Task: estimate the r²SCAN result for Sr2RhO4 in I4_1/acd.
Answer: mean Sr on-site force constant 113 N/m, mean Rh on-site force constant 457 N/m and mean O on-site force constant 148 N/m

Task: estimate the r²SCAN+U result for BaSr2CrO5 in I4/mcm.
Answer: mean Ba on-site force constant 90 N/m, mean Sr on-site force constant 114 N/m, mean Cr on-site force constant 525 N/m and mean O on-site force constant 160 N/m

Q: What does r²SCAN+U give for La2CrSbO7 in Imma?
A: The mean La on-site force constant is 220 N/m, the mean Cr on-site force constant is 267 N/m, the mean Sb on-site force constant is 542 N/m and the mean O on-site force constant is 187 N/m.

Q: What does r²SCAN give for BiInO3 in R3c?
A: The mean Bi on-site force constant is 183 N/m, the mean In on-site force constant is 257 N/m and the mean O on-site force constant is 149 N/m.

Task: estimate the r²SCAN result for YAlO3 in Pnma.
Answer: mean Y on-site force constant 241 N/m, mean Al on-site force constant 322 N/m and mean O on-site force constant 230 N/m

Q: What does r²SCAN give for Ag6SiO4(SO4) in I4_1/amd?
A: The mean Ag on-site force constant is 90 N/m, the mean Si on-site force constant is 625 N/m, the mean S on-site force constant is 1121 N/m and the mean O on-site force constant is 292 N/m.

Task: estimate the r²SCAN result for Ca2GeO4 in P21/c.
Answer: mean Ca on-site force constant 126 N/m, mean Ge on-site force constant 603 N/m and mean O on-site force constant 217 N/m

Task: estimate the r²SCAN+rVV10 result for Cd4SeS3 in R3m.
Answer: mean Cd on-site force constant 96 N/m, mean Se on-site force constant 130 N/m and mean S on-site force constant 125 N/m

Q: What does r²SCAN give for Be2SnSiAs4 in I-4?
A: The mean Be on-site force constant is 121 N/m, the mean Sn on-site force constant is 193 N/m, the mean Si on-site force constant is 208 N/m and the mean As on-site force constant is 178 N/m.

Task: estimate the r²SCAN result for BaLa2(TeO6)(O2) in P-1.
Answer: mean Ba on-site force constant 88 N/m, mean La on-site force constant 211 N/m, mean Te on-site force constant 735 N/m and mean O on-site force constant 186 N/m

Task: estimate the r²SCAN result for ZnRu2O6 in P321.
Answer: mean Zn on-site force constant 170 N/m, mean Ru on-site force constant 449 N/m and mean O on-site force constant 209 N/m

Q: What does r²SCAN give for Sr2ThH8 in Immm?
A: The mean Sr on-site force constant is 100 N/m, the mean Th on-site force constant is 243 N/m and the mean H on-site force constant is 49 N/m.